DFT results

| crystal | space group | system | experiment | theory | remark | E_f [eV atom⁻¹] |
|---|---|---|---|---|---|---|
| Ru₃Ge₂ | #187 | - | - | LDA | - | 0.10 |
| Ti₂Ru₄IrAl₃ | #99 | - | - | SevenNet-0 (machine-learned potential) | - | -0.84 |
| In₄GaAlAs₆ | #8 | - | - | PBEsol | - | -0.24 |
| CaMg₂Fe₂O₅ | #8 | - | - | PBE+U | - | -2.46 |
| BiSbSTe₂ | - | sheet | - | LDA | - | -0.16 |
| Pd₂GeSi | #11 | - | - | PBEsol | doubtful: it includes the strain energy of another functional's geometry | -0.55 |
| zincblende SiGe | #216 | - | - | SevenNet-0 (machine-learned potential) | - | -0.01 |
| Co₃Pt₃PdZn | #99 | - | - | MACE-MPA-0 (machine-learned potential) | - | -0.17 |
| Ga5P3As2 | R3m | - | - | PBEsol+D3(BJ) | - | -0.32 |
| CdZn₄S₅ | #160 | - | - | PBEsol | - | -0.76 |
| Mg2HfGeO6 | R3 | - | - | MACE-MPA-0 (machine-learned potential) | - | -2.77 |
| ZrTi₇Si₈ | #47 | - | - | PET-MAD-S 1.6 (machine-learned potential) | - | -0.53 |
| Ni₃Ru₂Al₃ | #25 | - | - | PBE | - | -0.40 |
| Cs₂Ga₂Br₃F₃ | #160 | - | - | WC | doubtful: it includes the strain energy of another functional's geometry | -1.96 |
| Ge3N4 | I-43d | - | Ge3N4 (phase not stated): formation enthalpy -65.3 kJ/mol (298 K) | LDA | - | -0.29 |
| Au₃In₃N₂Sb₂ | #99 | - | - | PET-MAD-S 1.6 (machine-learned potential) | - | 0.48 |